DFT results

formula	symmetry	method	remark	result	measured
Na5YW4O16	I41/a	DFT-HSE06	-	theoretical E_gap 5.72 eV	-
Nb6HgIn	Pm-3	DFT-PBEsol	-	heat of formation 0.03 eV atom⁻¹	-
K4Li5Au	I4/mmm	r2SCAN, from the optical spectrum	-	ħω_p (Drude) 3.83 eV	-
BaSrNI	P2/m	r2SCAN+rVV10	-	net magnetic moment μ 0.00 μB per atom	-
YZrCN	R3m	DFT-r2SCAN	-	average volume per atom 13.9 Å^3/atom	-
AcAu2Si2	I4/mmm	DFT-r2SCAN	-	average volume per atom 21.0 Å^3/atom	-
KSc2F7	Cmmm	DFT-HSE06	-	heat of formation -3.95 eV atom⁻¹	-
Na3SbS4	I-43m	DFT-HSE06	-	heat of formation -0.86 eV atom⁻¹	-
BaB6	Pm-3m	DFT-r2SCAN	-	net magnetic moment μ 0.00 μB per atom	-
CsLiPb2Te3	R3m	r2SCAN, of the electrons alone, at long wavelengths	-	refractive index n 3.039; linear birefringence 0.687	-
LiBiOBr2	P4/nmm	DFT-r2SCAN	-	maximum eigenvalue of the hole effective-mass tensor 7.05 m_0; energy separation to the next band at the valence band maximum 0.12 eV; minimum energy separation to the next conduction band for states near the CBM 0.57 eV; minimum splitting between the top two valence bands near the VBM 0.00 eV; average in-plane electron effective mass (r2SCAN) 0.26 m_0	-
beta-ZnMoO4	-	DFT-HSE06	-	theoretical Eg (direct) 3.55 eV	band gap = 3.22 eV (wolframite)
SrSnN2	I-42d	r2SCAN+rVV10	-	electron density-of-states effective mass 0.26 m_0; electron effective mass in the lightest direction 0.22 m_0; heaviest principal electron mass 0.29 m_0; vertical energy gap from the conduction band edge to the next band up 2.59 eV; valence-band DOS effective mass 1.29 m_0; lowest hole effective mass in any crystal direction 0.41 m_0	-
BaAgAsSe6	R3	r2SCAN+rVV10	-	theoretical Eg (direct) 1.51 eV	-
Nd6Ti8O25	P-1	DFT-r2SCAN	4f levels left out	theoretical E_gap 2.75 eV	-
SnCl2	P-3m1	r2SCAN+rVV10	-	net magnetic moment μ 0.00 μB per atom	-
LiSrBi	P4/nmm	DFT-HSE06	-	net magnetic moment μ 0.00 μB per atom	-
Sc2NCl2	P-3m1	r2SCAN+rVV10, for the best-conducting or the mean polarisation	-	ħω at interband Im ε = 1 (best-conducting or mean polarization) 1.00 eV; energy of the lowest-lying plasmon mode for the most conducting or the mean polarization 1.92 eV	-
BaAgAu	P-6m2	DFT-PBEsol	-	logarithmic average phonon frequency ω_log 6.2 meV; product λ⟨ω²⟩ of EPC constant and mean square phonon frequency 15 meV²	-
Cs2Pt	P63/mmc	r2SCAN+rVV10	-	density ρ 7.08 g/cm3; energy relative to competing phases 26 meV/atom; cohesion energy 2.65 eV atom⁻¹	-
Ga7As5Se2I2	Imm2	r2SCAN+rVV10	-	energy separation to the next band at the valence band maximum 0.35 eV; minimum energy separation to the next conduction band for states near the CBM 0.49 eV; minimum splitting between the top two valence bands near the VBM 0.34 eV; avg. intralayer electron eff. mass 0.12 m_0	-
KCrSnS4	Pm	DFT-HSE06	-	theoretical Eg (direct) 2.37 eV	-
K2NaInSb2	Cmce	r2SCAN+rVV10	-	hot-electron cooling rate −dE/dt from polar LO-phonon emission 0.443 eV/ps; mean time between polar phonon emissions by a hot electron 20.7 fs; hot-electron mass 0.400 m_0; Pekar factor 1/ε∞ − 1/ε_0 for hot-carrier cooling 0.0472	-
NbBC	Cmcm	DFT-PBEsol	-	theoretical E_gap 0.00 eV	-